Simulation summary

At the B3LYP-D4/C-PCM with 12 explicit outer waters level, the [Pt(OH)3(H2O)]⁻ anion in water (square planar, singlet) shows an average platinum–hydroxide bond distance of 2.035 Å, a mean platinum–oxygen distance for inner-sphere water ligands of 2.094 Å, an average number of solute–outer water hydrogen bonds with the solute as donor of 5 and a mean count of accepted hydrogen bonds from outer-sphere water of 6.